First-principles data

Vanadium at the carbon position in 4H-carborundum in P6₃mc, No. 186 (4H, C(k) site, q = +3, off-center V (vacancy-interstitial-like), no phonon-carrier scattering, orientational average) was studied in r2SCAN + T-matrix and Boltzmann transport (remark: this method missed its lab check on dopants that give free carriers; the defect's scattering is probably a little low; rough, as it's largely extrapolated to long waves), where its phonon thermal conductivity at room temperature and a defect density of 1 × 10²¹ cm⁻³ equals 59.0 W/mK.

Within r2SCAN + T-matrix and Boltzmann transport, manganese at the aluminum position (Mn_Al) in wurtzite aluminium nitride in P6₃mc, No. 186 (q = +2, S = 2/2, n_def = 1×10²⁰ cm⁻³, without phonon–carrier scattering, orientational average) (remark: this method missed its lab check on dopants that give free carriers; leaves out scattering by the defect's spin or reorientation) is found to have a LTC at room temperature with the defect modelled solely by its mass difference ΔM of 232 W/mK.

Nitrogen at an interstitial site (Nᵢ) in corundum (aluminum(III) oxide) (charge state -3, free-carrier scattering neglected, defect concentration 1 × 10²⁰ cm⁻³, directionally averaged) was studied in PBEsol (partly with r2SCAN force constants) + T-matrix and Boltzmann transport (remark: the same calculation in r2SCAN missed its lab check on dopants that give free carriers; the defect's scattering is probably a little low), where its κ_L (300 K, massless defect, IFC perturbation only) equals 27.0 W/mK.

Within HSE06 (partly with r2SCAN force constants) + T-matrix and Boltzmann transport, C on Mg's site in MgO in Fm-3m (charge +2, C relaxed off the site, no free-carrier scattering) (remark: the same calculation in r2SCAN missed its lab check on dopants that give free carriers; the defect's scattering is probably a little low) is found to have a lattice thermal conductivity at room temperature for a defect concentration of 1 × 10¹⁷ cm⁻³ of 54.8 W/mK, a lattice component of the thermal conductivity at room temperature with 1 × 10¹⁸ defects per cm³ of 54.5 W/mK, a lattice thermal conductivity κ_l (300 K, 1e19 defects/cm³) of 51.5 W/mK, a lattice heat conductivity for 1 × 10²⁰ defects per cubic centimetre at room temperature of 36.4 W/mK and a phonon thermal conductivity at room temperature and a defect density of 1 × 10²¹ cm⁻³ of 15.7 W/mK.

F on As's site in cubic BAs in F-43m (charge +1, 1 unpaired electron, F relaxed off the site, no free-carrier scattering) was studied in PBEsol (partly with r2SCAN force constants) + T-matrix and Boltzmann transport (remark: the same calculation in r2SCAN missed its lab check on dopants that give free carriers; leaves out scattering by the defect's spin or reorientation; rough, as it's largely extrapolated to long waves; from a small supercell, whose images affect the defect strongly), where its phonon thermal conductivity at room temperature and a defect density of 1 × 10²¹ cm⁻³ equals 27.8 W/mK.

Beryllium at the indium position (Be_In) in IGZO in R3m, No. 160 (ordered structure, charge state -1, off-center Be, free-carrier scattering neglected, defect concentration 1 × 10²⁰ cm⁻³) was studied in HSE06 (partly with r2SCAN force constants) + T-matrix and Boltzmann transport (remark: the same calculation in r2SCAN missed its lab check on dopants that give free carriers; the defect's scattering is probably a little low; the real, disordered material conducts heat much less well), where its 300 K lattice thermal conductivity k_⊥c equals 22.6 W/mK and its lattice contribution to the thermal conductivity in the c direction at room temperature equals 17.5 W/mK.

Within PBEsol (partly with r2SCAN force constants) + T-matrix and Boltzmann transport, fluorine at the oxygen position (F_O) in wurtzite beryllium monoxide (charge state +1, free-carrier scattering neglected, defect concentration 1 × 10²⁰ cm⁻³, directionally averaged) (remark: the same calculation in r2SCAN missed its lab check on dopants that give free carriers; the defect's scattering is probably a little low) is found to have a phonon thermal conductivity at room temperature with defect-induced force-constant changes but no mass difference of 258 W/mK.

Within HSE06 (partly with r2SCAN force constants) + T-matrix and Boltzmann transport, sodium at the gallium position (Na_Ga) in beta-gallium sesquioxide in C2/m, No. 12 (octahedrally coordinated Ga site, q = -2, without phonon-carrier scattering, orientation-averaged) (remark: the same calculation in r2SCAN missed its lab check on dopants that give free carriers; the defect's scattering is probably a little low) is found to have a lattice thermal conductivity at room temperature for a defect concentration of 1 × 10¹⁷ cm⁻³ of 16.2 W/mK, a lattice component of the thermal conductivity at room temperature with 1 × 10¹⁸ defects per cm³ of 16.2 W/mK, a lattice thermal conductivity κ_l (300 K, 1e19 defects/cm³) of 16.0 W/mK, a lattice heat conductivity for 1 × 10²⁰ defects per cubic centimetre at room temperature of 14.6 W/mK and a phonon thermal conductivity at room temperature and a defect density of 1 × 10²¹ cm⁻³ of 9.41 W/mK.